Task: estimate the r2SCAN result for MgMo6S16V2 in No. 58.
Answer: shear modulus 36 GPa and E 89 GPa

Q: What does r²SCAN+rVV10 give for P6PbSn2Zn3 in No. 43?
A: The shear modulus is 41 GPa and the E is 104 GPa.

Q: What does PBEsol give for NiRu2Sc2Si in No. 63?
A: The shear modulus is 68 GPa and the E is 182 GPa.

Q: What does r²SCAN+rVV10 give for CoGa5NiZn in No. 31?
A: The shear modulus is 67 GPa and the E is 167 GPa.

Q: What does r2SCAN give for ordered PtGe0.5Si0.5 in No. 31?
A: The shear modulus is 66 GPa and the E is 176 GPa.

Q: What does r2SCAN give for Be3W in No. 164?
A: The shear modulus is 161 GPa and the E is 377 GPa.

Q: What does r2SCAN give for Li2Pd2Zn in No. 139?
A: The shear modulus is 31 GPa and the E is 76 GPa.

Q: What does r2SCAN give for CeCo3B2 in P6/mmm?
A: The shear modulus is 125 GPa and the E is 311 GPa.

Q: What does r2SCAN give for FrMgSb in No. 62?
A: The shear modulus is 7 GPa and the E is 17 GPa.

Q: What does r2SCAN give for ordered Ga0.2Al0.8P in No. 4?
A: The shear modulus is 51 GPa and the E is 129 GPa.

Task: estimate the r2SCAN result for Mg3N2 in No. 148.
Answer: shear modulus 55 GPa and E 139 GPa

Task: estimate the r2SCAN result for Ag3CdAl2 in P3m1.
Answer: shear modulus 36.2 GPa and E 96.3 GPa

Task: estimate the r2SCAN result for PbGd8O13 in R-3m.
Answer: shear modulus 49 GPa and E 130 GPa

Q: What does r2SCAN give for AcAl21Na2NiO35 in No. 2?
A: The shear modulus is 96 GPa and the E is 243 GPa.

Task: estimate the r2SCAN result for Ge3Th4 in No. 220.
Answer: shear modulus 38.8 GPa and E 101 GPa

Q: What does r2SCAN give for Ag2Ni3Pt4Rh2 in No. 166?
A: The shear modulus is 75 GPa and the E is 201 GPa.

Q: What does r2SCAN give for LaLi2N3Si in No. 12?
A: The shear modulus is 46 GPa and the E is 119 GPa.

Task: estimate the r2SCAN result for Tc9Al10Ge8 in I4mm.
Answer: shear modulus 143 GPa and E 342 GPa

Task: estimate the r2SCAN result for HgMgSSe in No. 160.
Answer: shear modulus 16 GPa and E 44 GPa

Task: estimate the r2SCAN result for O4PbW in No. 198.
Answer: shear modulus 19 GPa and E 47 GPa

Task: estimate the r²SCAN+rVV10 result for K2O3Sn2 in No. 134.
Answer: shear modulus 23 GPa and E 56 GPa

Q: What does r2SCAN give for Mg13S12Te in No. 12?
A: The shear modulus is 51 GPa and the E is 124 GPa.

Q: What does r2SCAN give for BFe15Mn40 in No. 1?
A: The shear modulus is 47 GPa and the E is 118 GPa.

Task: estimate the r²SCAN+rVV10 result for Be2Mg2SeTe3 in No. 5.
Answer: shear modulus 24 GPa and E 63 GPa

Task: estimate the r2SCAN result for BaO4SrTi in No. 129.
Answer: shear modulus 67 GPa and E 170 GPa

Q: What does r2SCAN give for MgSc2Se4 in Imma?
A: The shear modulus is 37 GPa and the E is 92 GPa.

Q: What does r2SCAN give for NbP2 in No. 12?
A: The shear modulus is 111 GPa and the E is 271 GPa.

Task: estimate the r2SCAN result for CoGe2Ho in No. 63.
Answer: shear modulus 41 GPa and E 110 GPa

Task: estimate the r²SCAN+rVV10 result for AlMg4SbTe4 in No. 82.
Answer: shear modulus 14 GPa and E 39 GPa

Q: What does r2SCAN give for Ge2Ni6Si in No. 189?
A: The shear modulus is 55 GPa and the E is 150 GPa.

Q: What does r2SCAN give for NbO2Rb in No. 194?
A: The shear modulus is 92 GPa and the E is 228 GPa.

Q: What does r²SCAN+rVV10 give for Be17W2 in No. 166?
A: The shear modulus is 172 GPa and the E is 379 GPa.